{"compound": "Ta2Te2SeS", "space_group": "P3m1", "method": "PBE+D3(BJ)", "calculated band gap [eV]": 0.0}
{"compound": "Al3BP4", "space_group": "P-43m", "method": "PBEsol", "remark": "doubtful", "static dielectric constant": 11}